Calculated properties

| Formula | Space group | System | Functional | Remark | Result |
|---|---|---|---|---|---|
| Nb diffusion along the Σ7 (321)[-111] symmetric tilt grain boundary in bcc Mo | - | - | PBEsol | the same calculation in r2SCAN missed its lab check; may depend on the cell's width | barrier to niobium migration by an interstitial or interstitialcy mechanism along [1-45] 3.05 eV |
| hydroxylated α-cristobalite SiO<sub>2</sub>(101) (single silanols, 4.9 OH/nm²) | - | reaction O-Al(OiPr)2* + H2O → O-Al(OH)(OiPr)* + iPrOH (co-reactant's ligand exchange; following O-H* + Al(OiPr)3 → O-Al(OiPr)2* + iPrOH; the grafted Al is bonded to one O and one OH of the surface), 1.63 nm² cell | HSE06-D3(BJ)//r2SCAN+rVV10 with a ωB97M-V cluster correction | r2SCAN+rVV10 missed its lab check on barriers | activation energy from the adsorbed state 0.40 eV; saddle-point energy relative to the reactant asymptote -0.55 eV; reverse activation barrier E<sub>a</sub>,r with respect to the adsorbed products 0.25 eV |
| low-density a-InGaZnO<sub>4</sub> (5.53 g/cm³) with interstitial H | - | 168-atom sample no. 3 | HISS + transition-state theory with r2SCAN prefactors | a learned potential made the glass; the activation energy is too high, to judge by measurements | lg(D / cm² s⁻¹) at 100 °C for q = +1 -20.4; lg(D / cm² s⁻¹) at 200 °C for q = +1 -16.6; lg(D / cm² s⁻¹) at 300 °C for q = +1 -14.2; lg(D / cm² s⁻¹) at 400 °C for q = +1 -12.5 |
| surface decomposition of Al(CH<sub>3</sub>)Cl<sub>2</sub>* to Al(CH<sub>3</sub>)Cl* + Cl* on the Al termination of NiAl(100) | - | - | r2SCAN+rVV10//rev-vdW-DF2 | the same calculation in rev-vdW-DF2 missed its lab check | energy barrier for the surface reaction from the adsorbed initial state 0.31 eV; transition-state energy referenced to the vapor-phase reactant -2.44 eV |
| amorphous InGaZnO_x (In/Ga/Zn molar ratio 4/2/3) | - | In atom (bonded to 5 O; 3.97 Å from the defect) at an O vacancy holding one H (charge -1; as H on metal; the missing O was bonded to 1 In, 1 Ga and 2 Zn; nearest metals Ga at 1.7 Å, Zn at 1.9 Å, Zn at 1.9 Å, In at 2.6 Å and Ga at 3.2 Å) | r2SCAN | such values missed their lab check, which had only other elements; a learned potential made the glass; metals trap two of the electrons, and in HSE06 such forms are almost never as stable as charge +1; the sign means little, as η is near 1 | indium-115 quadrupolar coupling C_Q -163 MHz; quadrupolar asymmetry parameter η<sub>Q</sub> 0.95 |
| rhombohedral Bi2Se3 | R-3m | interstitial Ar, with the pure elements as reservoirs | r2SCAN+rVV10 with HSE06 band edges | a lower state may be missing; not converged with the cell's size; not checked against measurements | midgap formation energy 2.08 eV; q minimizing the formation energy E<sub>f</sub>(q) at E<sub>F</sub> = E<sub>g</sub>/2 above the VBM 0.00 e |
| alpha-Al<sub>2</sub>O<sub>3</sub> | - | Al self-interstitial (Al<sub>i</sub>), charge -1, C1 symmetry, atom: the defect's Al, with 3 O and 2 Al as neighbours | HSE06 at r2SCAN's lattice | the structure may be metastable in r2SCAN | Einstein frequency along the stiffest axis (all other atoms fixed) 528 cm-1 |
| ScAl | Pm-3m | Mo migration by the vacancy mechanism, starting from Mo on Sc's site and a vacancy of Sc, whose lowest pair has Mo moved to Al's site, rich limits set by the pure elements or spontaneous vacancies, ignoring other compounds | PBEsol on r2SCAN geometries | the same calculation in r2SCAN missed its lab check; the whole cell distorts, so it may depend on the cell's size; diffusion in real samples may be far faster | activation energy of diffusion with equilibrium vacancies, Sc-rich 2.64 eV; activation energy of diffusion with equilibrium vacancies, Al-rich 1.70 eV |